Crystal; Symmetry; Case; Functional; Remark; Result
4H-SiC; P63mc; C on Si's site next to Mg on Si's site, 4H polytype, charge -1, spin 1/2, on the quasi-cubic site of Si and the quasi-cubic site of Si, about C1 symmetry, nucleus: Mg with 4 C at 2.07 to 2.26 Å, part of the defect, 2.26 Å from the atom with the most spin; PBEsol on HSE06 geometries; the isotropic part lacks core polarization; "isotropic HFCC of magnesium-25 2.63 MHz; b(²⁵Mg) = (A∥ − a)/2 -2.74 MHz"
rearranged form of fluorinated monoclinic HfO2(-111), with F, then modified (O replaced by 2 F: 1.5 per nm²); -; recoil ejection of HfF5 from the surface, kick along the outward normal to the group HfF5 as a whole with ligands that it shared with its neighbours, which has 2 Hf-O, 1 Hf-F and 5 F-Hf bonds to the surface and whose Hf lies 3.77 Å below the highest atom, 1.31 nm² cell at 0 K; r²SCAN; not checked against measurements; single-point removal energy of neutral HfF5 with no geometry optimization 15.29 eV
m-ZrO2(-111) fluorinated to 18.0 F per nm²; -; "reaction Zr* + 4 F* + 4 Si(CH3)3(OCH3)(g) → Zr vacancy + Zr(OCH3)4(g) + 4 SiF(CH3)3(g) at a top Zr atom (originally bonded to 6 F; already out on the surface, 6.4 Å from its lattice site), with surface reconstruction, 1.33 nm² surface cell"; ωB97M-V//r²SCAN+rVV10; "r2SCAN+rVV10 missed its lab check on which materials etch; the surface has many rebuilt forms, and lower ones may exist; the surface is metastable, as it has a lower form"; overall reaction energy per atom removed 2.31 eV
amorphous Si3N4 surface with 4.3 F/nm² and 4.3 NH/nm²; -; etch step (*N)3SiF + CH3F(g) → (*N)2SiF2 + *N(CH3) (CH3F breaking the Si-N back bond), Si site with initial bond lengths Si-F 1.58 Å and Si-N 1.73, 1.77, 1.80 Å, breaking the 1.80 Å bond, 1.16 nm² cell; rev-vdW-DF2//r²SCAN+rVV10; "not checked against measurements; its edge-sharing tetrahedra may be unusually reactive; one patch of a glass that a learned potential made; one site of one small amorphous model; the surface is metastable, as it has a lower form"; ΔE_rxn from isolated reactants to product -1.01 eV